DFT results

Within vdW-DF2, TiSe2 [No. 160] is found to have a wavenumber of the lowest-lying optical phonon at the Brillouin zone centre (negative if imaginary) of 58.22 cm^-1.

CsGaGeSeS3 [No. 1] was studied in GGA-PBEsol, where its θD from the mean sound velocity equals 201.2 K.

BaMgOS [P63mc] (on the lattice of BaCdOS) was studied in HISS+SOC, where its calculated energy band gap equals 4.95 eV.

Within r2SCAN+SOC, Zn2SbTe [P-6m2] is found to have a ΔEf of 0.00 eV/atom.

Within r2SCAN+D3(BJ)+SOC, Hf2Ir [No. 139] is found to have a volume per atom of 18.3 Å³ per atom.

Measurements on unstrained WO3 (P21/c) find a smallest direct gap of 3.5 eV (direct optical gap, photoelectrochemical). Within B3LYP, WO3 [No. 113] (+0.75% biaxial strain in the (001) plane) is found to have a calculated direct band gap of 3.119 eV.

Y2PtCu [No. 123] was studied in PET-MAD-S 1.6 (machine-learned potential) (remark: without LO-TO splitting), where its highest-frequency Γ mode without LO–TO splitting equals 176 cm^-1.

CaRuZn2 [No. 123] was studied in optB88-vdW, where its volume per atom equals 17.4 Å³ per atom.

Within SevenNet-0 (machine-learned potential), SrSc2Te4 [No. 10] is found to have a volume per atom of 34.3 Å³ per atom.

Within MGGAC, ordered In0.75Ga0.25P0.75Sb0.25 [No. 160] is found to have a calculated energy band gap of 1.16 eV.

CuCN [R3m] was studied in HSE06+D3, where its wavenumber of the lowest-lying optical phonon at the Brillouin zone centre (negative if imaginary) equals 193.5 cm^-1.

In experiments on Si0.5Ge0.5 (alloy, amorphous), the optical gap is 1.43 eV (film, hydrogenated a-Si,Ge:H, about 50 at.% Ge, magnetron sputtered, Tauc plot). Within HSE, ordered Si0.5Ge0.5 [No. 53] is found to have a calculated energy band gap of 0.96 eV.

Within PET-MAD-S 1.6 (machine-learned potential), B2PAs [No. 115] (-1.2% uniaxial strain along [100]) is found to have a total energy per atom referenced to zero strain of 1.702 meV per atom and a uniaxial stress (tension positive) of -3.865 GPa.

CuHg2BS4 [No. 82] (-0.75% uniaxial strain along [100]) was studied in PET-OMat-S (machine-learned potential), where its wavenumber of the lowest-lying optical phonon at the Brillouin zone centre (negative if imaginary) equals 36.64 cm^-1.

Within r²SCAN, Pt4SiP [R-3m] (on the lattice of Rh4SiP) is found to have a ρ0λ along c of 7.900 10⁻¹⁶ Ω m².

Within r²SCAN, LaMo2Si2C [No. 123] (+2.4% uniaxial strain along [110]) is found to have a D(E) averaged from about 0.2 eV below to about 0.2 eV above EF of 0.428 states/eV per atom, a total energy per atom referenced to zero strain of 7.269 meV per atom and a uniaxial stress (tension positive) of 5.855 GPa.

Within GGA-PBEsol, Cr2FeAl [No. 47] (remark: doubtful) is found to have a D(E) averaged from about 0.4 eV below to about 0.4 eV above EF of 0.937 states/eV per atom, a spin polarization P close to the Fermi level of -38.67 % and a largest on-site spin moment of 1.299 μB.

In experiments on GaN (P63mc), the thermal conductivity is 2 W/(cm K) (300 K). rock salt GaN was studied in r²SCAN (remark: doubtful: two programs disagree under PBEsol), where its average lattice thermal conductivity at 300 K equals 12.58 W m-1 K-1 and its direction-averaged lattice contribution to the thermal conductivity at 300 K with every element isotopically pure equals 12.65 W m-1 K-1.

Within r2SCAN+D4, CsCuI2 [P4/nmm] is found to have a volume per atom of 37.9 Å³ per atom.

Within WC, MgBiO3 [R-3] is found to have a calculated energy band gap of 0.94 eV.

Within HSE, Hf2ZrSeS5 [No. 8] (remark: doubtful: it includes the strain energy of another functional's geometry) is found to have a mixing energy relative to Hf2ZrS6 and Hf2ZrSe6 in the Cm structure of 0.397 meV per atom.

NiIr3Co4 [No. 21] was studied in GGA-PBEsol (remark: without LO-TO splitting), where its highest-frequency Γ mode without LO–TO splitting equals 268 cm^-1.

HgSnSe2 [No. 123] was studied in HSE, where its θD from the mean sound velocity equals 197.5 K.

Within DFT-LDA, RbMgCl3 [No. 221] is found to have a mean high-frequency relative permittivity of 3.022, a long-wavelength index of refraction (isotropic average) of 1.738 and a birefringence (ne − no) of 0.000.

Cu2ZnI4 [No. 121] was studied in DFT-LDA, where its ΔEf equals -0.62 eV/atom.

Within GGA-PBEsol, Sc2Sb [No. 129] is found to have a D(E) averaged from about 0.4 eV below to about 0.4 eV above EF of 0.855 states/eV per atom.

Within PET-OMAD-S (machine-learned potential), Ir3Ge [I4/mcm] (remark: without LO-TO splitting) is found to have a highest-frequency Γ mode without LO–TO splitting of 287 cm^-1.

Within HSE, In4Co4BiSb3 [P-43m] (+2% uniaxial strain along [110]) (remark: without LO-TO splitting) is found to have a highest-frequency Γ mode without LO–TO splitting of 201 cm^-1.

Within optB86b-vdW+U, RbCrTeS [Cm] is found to have a largest on-site spin moment of 3.410 μB.

Within GGA-PBEsol, SrAg5 [No. 191] is found to have a ΔEf of -0.18 eV/atom.

K2MnF2Cl4 [No. 139] was studied in rMS-RPBEl, where its largest on-site spin moment equals 2.895 μB.

SrCuTeF [No. 129] (-1.2% uniaxial strain along [100]) was studied in rev-vdW-DF2, where its volume per atom equals 20.8 Å³ per atom.